Simulation summary

Ca2O12Re2W (111) in #15 by r2SCAN meta-GGA => surface energy 0.4 J/m²
PdPtS2 in #47 by HSE06 hybrid DFT => calculated band gap 1.0 eV
AsHf4Si3Te4 in #111 by r2SCAN meta-GGA => volume 23 Å³ per atom
Y5Si3B in P63/mcm by r2SCAN meta-GGA => volume 22 Å³ per atom
LiMgN6V4 in #182 by r2SCAN meta-GGA => formation energy -1.2 eV per atom
In4Mg in #164 by r2SCAN+rVV10 => formation energy 0.0 eV per atom
Ag3Al5Ga in #156 by r2SCAN meta-GGA => net magnetic moment 0.0 μB per atom
CuPo in P-3m1 by r2SCAN meta-GGA => density 8.58 g/cm³, cohesive energy 2.98 eV/atom, states at Fermi level 0.438 per eV per atom
Ga2N4SnZn (100) in #82 by r2SCAN meta-GGA => surface energy 1.9 J/m²
PbHfO4 in Cmmm, temperature: 300 by Boltzmann equation in PET-MAD, on a structure that the potential relaxed and DFT didn't => share of the lattice thermal conductivity that is tunnelling between modes at 300 K by the Boltzmann equation in a learned potential 1.33 %, share of the heat-carrying phonons' scattering that is by four-phonon collisions at 300 K by the Boltzmann equation in a learned potential 5.1 %, free path beyond which half of the heat is carried at 300 K by the Boltzmann equation in a learned potential 40.5 nm, lattice thermal conductivity along a at 300 K by the Boltzmann equation in a learned potential 17.98 W/(m K), lattice thermal conductivity along b at 300 K by the Boltzmann equation in a learned potential 15.16 W/(m K), lattice thermal conductivity along c at 300 K by the Boltzmann equation in a learned potential 25.15 W/(m K)
AsSc3Se3 (100) in #214 by r2SCAN+rVV10 => surface energy 0.7 J/m²
Rb3KGa4O8 in P212121, temperature: 200 by Boltzmann equation in r2SCAN+rVV10 => mean lattice thermal conductivity at 200 K by the Boltzmann equation in r2SCAN 1.23 W/(m K), mean width of the phonons, as a share of their frequency, at 200 K by the Boltzmann equation in r2SCAN 3.66 %, share of the lattice thermal conductivity that is tunnelling between modes at 200 K by the Boltzmann equation in r2SCAN 46.72 %
GeNi2Sr in #194 by DFT (PBEsol) => volume 19 Å³ per atom
FeO9ReSr3V in #164 by r2SCAN, for the best-conducting or the mean polarisation (remark: above a zero of ε1 at 1.21 eV that is too damped to count) => energy of the lowest plasmon for the best-conducting or the mean polarisation 1.72 eV
almandine (Al2Fe3O12Si3) by r2SCAN+U => bulk modulus 180 GPa [measured: bulk modulus = 176.3 GPa (almandine garnet, adiabatic)]
Zr4Zn3 in P6/mmm by r2SCAN meta-GGA (remark: the magnetic order is undecided) => net magnetic moment 0.0 μB per atom
tetraphosphorus triselenide in #160, temperature: 600, bands: hse06, carriers: holes, doping: 21 by r2SCAN's bands fitted to HSE06's (with spin-orbit coupling) => band gap of the bands used, in HSE06 with spin-orbit coupling 2.35 eV
Be3CdSe4 (102) in #121 by r2SCAN meta-GGA => ionization potential 6.2 eV
H4LiPd3 in #55 by r2SCAN meta-GGA => net magnetic moment 0.0 μB per atom
Bi3Ni2TaO9 in P3c1, temperature: 300 by Boltzmann equation in PET-OMat, on a structure that the potential relaxed and DFT didn't (remark: without scattering by spins) => lattice thermal conductivity along b at 300 K by the Boltzmann equation in a learned potential 1.54 W/(m K), lattice thermal conductivity along c at 300 K by the Boltzmann equation in a learned potential 2.00 W/(m K)
CCl3La3 in #214 by r2SCAN, for the best-conducting or the mean polarisation (remark: above a zero of ε1 at 1.68 eV that is too damped to count) => energy of the lowest plasmon for the best-conducting or the mean polarisation 11.40 eV
AgGaSi2P4 in I-42m, (211) surface by r2SCAN+rVV10 => surface energy 0.9 J/m²
AsP in #62 by r2SCAN+D4 => bulk modulus 33 GPa
AgZn3 in #25 by r2SCAN, from the Fermi surface => mean plasma frequency 8.71 eV